SrPd4Bi2, (001) thin film, thickness t ≈ 11 Å (ordered-cell indices), Sn substitution at the outermost Bi sites; HSE03; density of electronic states g(E) within roughly 0.2 eV on either side of the Fermi level: 0.460 states/eV per atom
Mg8La(110) surface [I4/mmm, #139], 13.6 Å thick film; HSEsol; density of electronic states g(E) within roughly 0.2 eV on either side of the Fermi level: 0.523 states/eV per atom
Ti2AlC [R3m, #160]; r²SCAN; density of electronic states g(E) within roughly 0.2 eV on either side of the Fermi level: 0.338 states/eV per atom; avg. Fermi velocity vF: 4.337 10⁵ m/s
WV2O6 [P42/mnm], (001) surface, 12.9 Å film; GGA-PBEsol; density of electronic states g(E) within roughly 0.2 eV on either side of the Fermi level: 0.546 states/eV per atom; spin polarization near the Fermi level: 62.37 %; largest single-site spin moment (m_max): 1.238 Bohr magnetons
Rh2CoAl3 [P4/mmm]; r²SCAN; density of electronic states g(E) within roughly 0.2 eV on either side of the Fermi level: 0.230 states/eV per atom; spin polarization near the Fermi level: 41.87 %; G_Hill: 121.3 GPa; Young's modulus (Voigt–Reuss–Hill average): 303.4 GPa; elastic stiffness coefficient c11: 344.1 GPa; elastic stiffness coefficient c12: 135.5 GPa
TaRh [P4/mmm, #123]; HISS+SOC; density of electronic states g(E) within roughly 0.2 eV on either side of the Fermi level: 0.619 states/eV per atom; avg. Fermi velocity vF: 7.236 10⁵ m/s
Nb3W2Mo4(10-10) surface [P-3m1, #164], 3.9 Å thick film; GGA-PBEsol (remark: doubtful); density of electronic states g(E) within roughly 0.2 eV on either side of the Fermi level: 1.010 states/eV per atom
Ca2MgRh3, (10-10) thin film, ~10 Å thick, indexed on the ordered crystal's axes; GGA-PBEsol; density of electronic states g(E) within roughly 0.2 eV on either side of the Fermi level: 0.831 states/eV per atom